| Crystal | Space group | Case | Functional | Result | observed |
|---|---|---|---|---|---|
| BaAg$_2$SnS$_4$ | I222 | -1.2% uniaxial strain along [010] | HSE06 | calculated energy band gap 1.4 eV | unstrained BaAg2SnS4 (orthorhombic, I222): band gap = 1.77 eV (single crystal) |
| ordered Mg$_{0.25}$Cd$_{0.5}$Zn$_{0.25}$ | Fm$\bar{3}$m | - | PET-OMAD-S (machine-learned potential) | volume 19 Å³/atom | - |
| MgInGa$_4$S$_8$ | F$\bar{4}$3m | -3% uniaxial strain along [111] | PBEsol | volume 20 Å³/atom | - |
| wurtzite zinc telluride | - | - | PET-OMat-S (machine-learned potential) | mean phonon thermal conductivity κ$_{ph}$ at a temperature of 300 K 12.96 W/m·K; κ$_L$ (⊥ c, 300 K) 12.97 W/m·K; κ$_L$ along the c axis at 300 K 12.94 W/m·K; mean κ$_{lat}$ of the monoisotopic crystal at T = 300 K 13.36 W/m·K | ZnTe (F-43m): thermal conductivity = 0.18 W/(cm K) (300 K, lattice part) |
| NiAuSn$_2$ | P$\bar{3}$m1 | - | r2SCAN | frequency of the lowest Γ-point optical mode (negative values denote imaginary frequencies) 85.21 cm^-1 | - |
| PbO$_2$ (lead dioxide) | Pnnm | at 1.5 GPa | HISS | calculated energy band gap 1.2 eV | PbO2 (β, P42/mnm) at ambient pressure: optical gap = 1.7 eV |
| Ag3AlB8 | P6/mmm | - | r2SCAN+rVV10 | volume 10 Å³/atom | - |
| PbTe (lead telluride) | P2$_1$/m | at 1.5 GPa | HSE06 | calculated energy band gap 1.1 eV | PbTe (rock-salt, Fm-3m) at ambient pressure: band gap = 0.3 eV |
| La$_2$YFe$_3$Si$_6$ | C2/m | - | PET-OMat-S (machine-learned potential) | K$_0$ 107 GPa | - |
| ordered Ge$_{0.375}$Sn$_{0.625}$ | R3m | - | MACE-MPA-0 (machine-learned potential) | formation energy 0.1 eV atom⁻¹ | - |
| Ca$_2$AuO$_2$Br | R$\bar{3}$m | - | LDA | volume 19 Å³/atom | - |
| In3Al2P3As2 | Imm2 | -2% biaxial strain in the (001) plane | HSE06 | calculated min. direct gap 1.616 eV; elastic strain energy 6.686 meV/atom; half-trace of the in-plane stress tensor (compression negative) -2.231 GPa | - |